First-principles data

Compound  Symmetry  Case  Theory  Remark  Emission width at 0 K (electron capture at charge -1) [eV]  Emission width at 0 K (hole capture at charge -2) [eV]
Si2N2O  Cmc21  Cu on Si's site, net spin 2 μB at charge -1 and 1 μB at charge -2  HISS  such values missed their lab check  0.59  0.57